Simulation summary

## Y₃RuPb₃Ge₂ (P-62m, #189)
HSE06 results
enthalpy of formation: -0.5 eV per atom

## MgZn₃SSe₃ (P3m1, #156)
WC results
remark: doubtful: it includes the strain energy of another functional's geometry
enthalpy of formation: -0.8 eV per atom

## Ir₂Cu₄Al₉ (P-3m1, #164)
MS-PBEl results
remark: doubtful: it includes the strain energy of another functional's geometry
enthalpy of formation: -0.5 eV per atom

## SbSeO (I4/mmm, #139)
MACE-MPA-0 (machine-learned potential) results
enthalpy of formation: -0.8 eV per atom

## Li₃Bi (P6₃/mmc, #194)
PET-MAD-S 1.6 (machine-learned potential) results
enthalpy of formation: -0.6 eV per atom
experiment: Li3Bi (Fm-3m): formation enthalpy -232.3 kJ/mol, or -0.6019 eV/atom

## KSbI₄ (C2/m, #12)
rev-vdW-DF2 results
enthalpy of formation: -1.0 eV per atom

## SrAu₃Sn (P4/nmm, #129)
PBEsol results
enthalpy of formation: -0.5 eV per atom

## EuCu₉Sn₄ (I4/mcm, #140)
PBE+U results
enthalpy of formation: -0.1 eV per atom

## Cu3NbS4 (I-42m)
SCAN results
remark: doubtful: it includes the strain energy of another functional's geometry
enthalpy of formation: -0.7 eV per atom

## MnFeCo₂Pd₆ (P2₁/m, #11)
SevenNet-l3i5 (machine-learned potential) results
enthalpy of formation: 0.0 eV per atom

## LuAsO₃ (R3m, #160)
PBEsol results
enthalpy of formation: -2.4 eV per atom

## KIrTe₂ (R-3m, #166)
LDA results
enthalpy of formation: -0.5 eV per atom